DFT results

With HSE06 with spin–orbit coupling, we obtain for electron carriers in fluorite CdF<sub>2</sub> a Seebeck coefficient at 900 K (doping 1e+18 per cm³) of -524 μV/K, a Seebeck coefficient at 900 K (doping 1e+19 per cm³) of -328 μV/K and a Seebeck coefficient at 900 K (doping 1e+20 per cm³) of -147 μV/K.
Calculations on electron carriers in Ga1 Ni2 Sb1 Zr2 in I-42d with r²SCAN with spin–orbit coupling (remark: The undoped crystal's own electrons and holes change the coefficient by 10 μV/K or more up to 10¹⁸ per cm³ at 600 K and up to 10¹⁹ at 900 K, and the second set's often at heavier doping and lower temperature too. Those values hang on the gap, and on giving electrons and holes the same relaxation time. HSE06 gives these bands a gap of 0.71 eV) yield a Seebeck coefficient at 900 K (doping 1e+18 per cm³) of -286 μV/K, a Seebeck coefficient at 900 K (doping 1e+19 per cm³) of -388 μV/K, a Seebeck coefficient at 900 K (doping 1e+20 per cm³) of -315 μV/K and a Seebeck coefficient at 900 K (doping 1e+21 per cm³) of -137 μV/K.